Simulation summary

DFT-r2SCAN gives the aluminum–hydrogen complex (Al(Ge)–H(i)) in rutile GeO2 (P4_2/mnm) (charge 0, C1 symmetry, atom: the defect's H, with 1 O as neighbours) a d(H···O) to the closest acceptor that O–H points towards of 1.97 angstrom, an oxygen–oxygen distance from the donor to the closest acceptor that its O–H bond points towards of 2.94 angstrom and an O-H···O angle to the nearest acceptor that the O-H bond points toward of 170 deg.